crystal; case; method; remark; Zn 2p3/2 chemical shift referenced to the substrate's own Zn 2p3/2 line [eV]
clean wurtzite ZnO(10-10); "surface Zn atom (bonded to 3 O, and to F of the adsorbate; 0.1 Å above the adsorbate-free surface's top heavy atom; one of 2 alike) beside the adsorbed product of the step WF6 → WF5* + F*, coverage 0.75 per nm²"; HSE06 ΔSCF on r²SCAN+rVV10 geometries; "its lab check passed, but had no case like this; the product may have lower forms"; 0.85